r2SCAN+rVV10 predicts that As4Ga4HgSe (space group No. 160) has an energy separation between the two highest valence bands of 0.00 eV.
r²SCAN gives BiCaO5V (space group No. 61) an energy separation between the two highest valence bands of 0.00 eV.
r2SCAN+rVV10 gives CsK2CaBr5 (space group Immm) an energy separation between the two highest valence bands of 0.00 eV.
r²SCAN gives Ca2O5SnZn (space group No. 36) an energy separation between the two highest valence bands of 0.00 eV.